Computed values

CHOH* dissociation to CH* + OH* on TaSi2(10-12)-Si was studied in rev-vdW-DF2 (remark: not checked against measurements; the surface itself rearranges), where its reaction energy relative to isolated adsorbed species, without coadsorbate interactions equals -1.78 eV.

Within r2SCAN+rVV10//rev-vdW-DF2, the reaction Ru(dmpd)2* + H* → Ru(dmpd)* + Hdmpd* on Ru(10-15) (Hdmpd: 2,4-dimethyl-1,3-pentadiene, dmpd: 2,4-dimethylpentadienyl) (remark: this method puts whole depositions too far uphill) is found to have a reaction energy relative to isolated adsorbed species, without coadsorbate interactions of -1.75 eV.

Within r2SCAN+rVV10, the reaction O-H* + HfCp(NMe2)3 → O-Hf(C5H5)(NMe2)2* + HNMe2 (HfCp(NMe2)3 = (cyclopentadienyl)tris(dimethylamido)hafnium) at a full inhibitor layer of pivalic acid (bound by tBuCOOH + OH* → C5H9O2* + H2O; 2.8 per nm²), less one molecule per cell, on amorphous SiO2 surface bearing 4.1 OH groups per nm² (supercell area of 1.45 nm²) (remark: not checked against measurements; one patch of a glass that a learned potential made; the slab has a lower form) is found to have an energy change of reaction from isolated reactants to adsorbed products of -0.40 eV.

Within rev-vdW-DF2, the reaction N2* → 2 N* on Ni-terminated δ-Ni2Si(100) (axes b < a < c) (remark: not checked against measurements) is found to have a reaction energy relative to isolated adsorbed species, without coadsorbate interactions of 1.05 eV.

the reaction NH2* → NH* + H* on Mo(110) precovered with 12.5 NH per nm² (1.12 nm² cell) was studied in RPBE//rev-vdW-DF2 (remark: not checked against measurements; the layer rearranges into a higher form than its reference, and a lower one may exist), where its reaction energy relative to isolated adsorbed species, without coadsorbate interactions equals -0.19 eV.

CHCHCHCC* dissociation to CHCHCC* + CH* on Al3Ta(110)-Al was studied in rev-vdW-DF2 (remark: not checked against measurements), where its reaction energy relative to isolated adsorbed species, without coadsorbate interactions equals 0.45 eV.

the reaction Mo((CH3)3CN)(N(CH3)2)* → Mo(N(CH3)2)* + (CH3)3CN* on Si-terminated Mo3Si(110) was studied in RPBE//rev-vdW-DF2 (remark: this method puts whole depositions too far uphill), where its reaction energy relative to isolated adsorbed species, without coadsorbate interactions equals 0.40 eV.

the dissociation of Al(CH3CH(CH2)CH3)Br* into AlBr* and CH3CH(CH2)CH3* on Al/Sc-terminated Al3Sc(111) was studied in rev-vdW-DF2 (remark: this method puts whole depositions too far uphill), where its reaction energy relative to isolated adsorbed species, without coadsorbate interactions equals 0.41 eV.